DFT results

A surface Mo atom (bonded to 10 Mo, and to O and C of the adsorbate; 0.1 Å above the adsorbate-free surface's top heavy atom; one of 3 alike) beside intact adsorbed Mo(CO)6 on clean Mo(110) surface (adsorbed at an areal density of 0.89/nm²) was studied in RPBE ΔSCF on r2SCAN+rVV10 geometries (remark: its lab check passed, but had no case like this; partly dissociated, with a bond stretched by over 18%), where its binding energy of the Mo 3d5/2 photoemission line (zero at the Fermi level, calibrated using one measured line) equals 227.94 eV and its ΔBE(Mo 3d5/2) vs. the substrate peak equals 0.04 eV.